First-principles data

[r2SCAN+D3(BJ)-ATM+SOC] monoclinic LaHf2Zn3In6 (C2/m, no. 12): formation energy = -0.28 eV per atom
[r2SCAN+rVV10] rhombohedral Pb3Zn2S5 (R3m, no. 160): formation energy = -0.76 eV per atom
[HSE] Ti3Si (I4/mmm): formation energy = -0.46 eV per atom
[vdW-DF3-opt1] ZnIn2Se4 (P-42m): formation energy = -0.56 eV per atom
[PBEsol+D3(BJ)] monoclinic Be2Zn2TeS3 (Cm, no. 8) (remark: doubtful: it includes the strain energy of another functional's geometry): formation energy = -0.78 eV per atom
[optB88-vdW] cubic Rb2PbZnF6 (Fm-3m, no. 225): formation energy = -2.77 eV per atom
[MACE-MPA-0 (machine-learned potential)] orthorhombic Al2BiSbO8 (Cmmm, no. 65): formation energy = -2.05 eV per atom
[GGA-PBEsol] orthorhombic VRuPtPd (Pmmm, no. 47): formation energy = -0.27 eV per atom
[r²SCAN] monoclinic ordered Cs0.4Li0.6At (C2/m, no. 12): formation energy = -1.57 eV per atom
[GGA-PBEsol] rhombohedral Na4BeAs2 (R-3m, no. 166): formation energy = -0.35 eV per atom
[GGA-PBEsol] rhombohedral Hf3Mo2WN6 (R32, no. 155): formation energy = -0.98 eV per atom
[optB88-vdW] Ta2MoRh (P4/mmm) (remark: doubtful: it includes the strain energy of another functional's geometry): formation energy = -0.33 eV per atom